Computed values

Within HISS, Ru incorporated on the Ge sublattice (Ru_Ge) in rutile germanium dioxide (P4₂/mnm, tetragonal) (N↑ − N↓ equivalent to 2 μB at q = 0 and 1 μB at q = -1) is found to have an offset ΔQ of the potential energy curve minima for charge states 0 and -1 of 0.82 amu^½ Å and a largest atomic displacement between the 0 and -1 charge states of 0.05 angstrom.